Computed values

Crystal & System & Functional & Result \\
\hline
gaseous NbEtF4⁺ & doublet, cation of: ethyltetrafluoroniobium & ωB97X-D3(BJ) & central atom–ligand distance d(Nb–C) 2.564 Å; central atom–ligand distance d(Nb–F) 1.804 Å; smallest angle between Nb–C and Nb–F bonds at the same Nb atom 80 °; max. bond angle C-Nb-F 180 °; narrowest F–Nb–F angle 100 °; max. bond angle F-Nb-F 117 ° \\
gaseous NbEtCl4 & name: tetrachloro(ethyl)niobium & ωB97X-D3(BJ) & central atom–ligand distance d(Nb–C) 2.139 Å; shortest Nb–Cl bond length (central atom to ligand) 2.254 Å; largest Nb–Cl separation between centre and ligand 2.309 Å; smallest angle between Nb–C and Nb–Cl bonds at the same Nb atom 84 °; max. bond angle C-Nb-Cl 120 °; narrowest Cl–Nb–Cl angle 92 ° \\